PBEsol on HSE06 geometries predicts that Cl on the N site in w-AlN (charge -1, spin 1/2, about Cs symmetry, nucleus: Cl with 4 Al at 2.10 to 2.36 Å, part of the defect, 2.31 Å from the atom with the most spin) (remark: the sign means little, as η is near 1) has a ³⁵Cl quadrupole coupling constant of -1.77 MHz.